CCSD(T)//ωB97X-D3(BJ) predicts that ion-pair production in the gas phase (e + ZrCl₃(NCO) → ZrCl₃⁺ + NCO⁻ + e) (remark: not checked against measurements) has a thermochemical onset at 0 K of 9.37 eV.
B2GP-PLYP-D3(BJ)//ωB97X-D3(BJ) gives the gas-phase ion-pair formation e⁻ + MnCp(CO)2(NH3) → MnCp(CO)2⁻ + NH3⁺ + e⁻ (remark: not checked against measurements; the double hybrid and the other functionals disagree; spin-contaminated) a thermochemical onset at 0 K of 10.88 eV.
ωB97M-V//ωB97X-D3(BJ) predicts that the gas-phase ion-pair formation e⁻ + SiH(NMe2) → SiH⁻ + NMe2⁺ (rearranged) + e⁻ (remark: not checked against measurements) has a thermochemical onset at 0 K of 8.73 eV.
PBE0-D3(BJ)//ωB97X-D3(BJ) predicts that the gas-phase ion-pair formation e⁻ + YEt2(OH) → YEt(OH)⁺ (rearranged) + C2H5⁻ + e⁻ (remark: not checked against measurements) has a thermochemical onset at 0 K of 8.27 eV.
CCSD(T)//ωB97X-D3(BJ) gives the gas-phase dissociative electron attachment e⁻ + Sc(OH)(OEt)2 → Sc(OH)(OEt) + OEt⁻ (remark: not checked against measurements) a thermochemical onset at 0 K of 3.40 eV.
PBE0-D3(BJ)//ωB97X-D3(BJ) predicts that the gas-phase ion-pair formation e⁻ + TeCl(SMe) → TeCl⁻ + SMe⁺ (rearranged) + e⁻ (remark: not checked against measurements) has a thermochemical onset at 0 K of 7.99 eV.
ωB97M-V//ωB97X-D3(BJ) gives the gas-phase dissociative ionization e⁻ + NiH(dmamp) → Ni(dmamp) + H⁺ + 2 e⁻ (dmamp: 1-dimethylamino-2-methyl-2-propoxo) (remark: not checked against measurements) a thermochemical onset at 0 K of 16.27 eV.
ωB97M-V//ωB97X-D3(BJ) predicts that the gas-phase dissociative ionization e⁻ + TiCp(NMe2) → TiCp + NMe2⁺ (rearranged) + 2 e⁻ (remark: not checked against measurements; a ground state's spin is unsure) has a thermochemical onset at 0 K of 9.43 eV.
ωB97M-V//ωB97X-D3(BJ) gives the gas-phase dissociative ionization e⁻ + IrCp(CO)(thf) → Ir(CO)(thf)⁺ + Cp + 2 e⁻ (thf: tetrahydrofuran) (remark: not checked against measurements) a thermochemical onset at 0 K of 9.98 eV.
ωB97M-V//ωB97X-D3(BJ) gives the gas-phase dissociative electron attachment e⁻ + NbF5(OMe2) → NbF4(OMe2) + F⁻ (remark: not checked against measurements) a thermochemical onset at 0 K of 2.00 eV.
r2SCAN-D4//ωB97X-D3(BJ) predicts that the gas-phase dissociative ionization e⁻ + CoCp(thf) → CoCp + THF⁺ + 2 e⁻ (thf: tetrahydrofuran) (remark: not checked against measurements) has a thermochemical onset at 0 K of 10.14 eV.
r2SCAN-D4//ωB97X-D3(BJ) gives the gas-phase ion-pair formation e⁻ + Sn(iPr)(NMe2) → Sn(iPr)⁻ + NMe2⁺ (rearranged) + e⁻ (remark: not checked against measurements) a thermochemical onset at 0 K of 7.38 eV.
PBE0-D3(BJ)//ωB97X-D3(BJ) gives the gas-phase dissociative electron attachment e⁻ + RhCp(vtms) → Rh(vtms) + Cp⁻ (vtms: vinyltrimethylsilane) (remark: not checked against measurements) a thermochemical onset at 0 K of 1.77 eV.
ωB97M-V//ωB97X-D3(BJ) predicts that the gas-phase dissociative ionization e⁻ + Fe(CO)4(PMe3) → Fe(CO)4⁺ + PMe3 + 2 e⁻ (remark: not checked against measurements; far from the other functionals; the double hybrid and the other functionals disagree; a ground state's spin is unsure) has a thermochemical onset at 0 K of 8.82 eV.
B2GP-PLYP-D3(BJ)//ωB97X-D3(BJ) gives the gas-phase dissociative ionization e⁻ + W(CO)5(NMe3) → W(CO)4(NMe3)⁺ (rearranged) + CO + 2 e⁻ (remark: not checked against measurements) a thermochemical onset at 0 K of 9.04 eV.
ωB97M-V//ωB97X-D3(BJ) predicts that the gas-phase ion-pair formation e⁻ + Ti(CH2tBu)Cl3 → TiCl3⁻ + CH2tBu⁺ (rearranged) + e⁻ (remark: not checked against measurements) has a thermochemical onset at 0 K of 6.22 eV.